Computed values

We ran GGA-PBE on a 2D form of iridium oxide (IrO2) and found that its electron work function is 6.56 eV.

We ran LDA on a 2D form of HfReS2Se2 (on the lattice of MoReS2Se2) (remark: doubtful) and found that its electron work function is 5.81 eV.

We ran GGA-PBE on a sheet of HfNbS4 (+1% biaxial strain in its plane) and found that its electron work function is 5.41 eV.

When a 2D form of NbWTe4 (+1% biaxial strain in its plane) is calculated with GGA-PBE, the electron work function is 4.95 eV.

We ran GGA-PBEsol on a sheet of Ga2SeTe2 and found that its electron work function is 5.08 eV.

When a sheet of TaWS4 (+3.6% biaxial strain in its plane) is calculated with GGA-PBE, the electron work function is 5.93 eV.

When a 2D form of chromium antimony trisulfide (CrSbS3) (+2.4% biaxial strain in its plane) is calculated with LDA (remark: doubtful), the electron work function is 5.17 eV.

We ran HSE on a 2D form of MoSnS2Se2 (remark: doubtful: this k-mesh is coarse for a metal) and found that its electron work function is 5.81 eV.